Simulation summary

We ran DLPNO-CCSD(T)/CBS//B3LYP-D4 plus ωB97M-V/SMD solvation on the HF-induced splitting of the Si–N bond in a water-solvated silicon nitride cluster (Si(NH2)2(OH)-NHSiH3) (2 added explicit waters, c(etchant) = 1 mol/L, along the associative path) (remark: this method missed its lab check) and found that its Gibbs free energy change from the separated reactants to the fourth intermediate (an adduct) at 25 °C is -59.5 kJ mol⁻¹, its Gibbs free energy at 25 °C of adduct intermediate Int5 referenced to the infinitely separated reactants is -7.9 kJ mol⁻¹, its ΔG of the sixth saddle point relative to separated reactants, transfer of H, 25 °C is -6.3 kJ mol⁻¹, its INT6 adduct free energy at 25 °C referenced to infinitely separated reactants is -20.2 kJ mol⁻¹, its ΔG of the seventh saddle point relative to separated reactants, breaking of the Si-N bond, 25 °C is -11.3 kJ mol⁻¹ and its Gibbs free energy change from the separated reactants to the product complex at 25 °C is -73.5 kJ mol⁻¹.